DFT results

With DD-PBE0 on HSE06 geometries, we obtain for the vacancy-vacancy pair (V_{O}–V_{O}) in α-Al2O3 in R-3c (charge -1, spin 1/2, about Ci symmetry, nucleus: Al with 5 O at 1.88 to 2.01 Å, 2.82 Å from the atom with the most spin, mean of 2 alike) a quadrupole coupling constant CQ(²⁷Al) of -6.36 MHz and a Voronoi atomic spin population ρ of 0.160 electrons.
Calculations on C on Al's site in wurtzite AlN in P63mc (charge -2, spin 1/2, about Cs symmetry, nucleus: Al with 4 N at 1.86 to 1.90 Å, 2.95 Å from the atom with the most spin, mean of 2 alike) with r²SCAN on HSE06 geometries (remark: this charge is never the stable one) yield a quadrupole coupling constant CQ(²⁷Al) of -2.20 MHz and a Voronoi atomic spin population ρ of 0.011 electrons.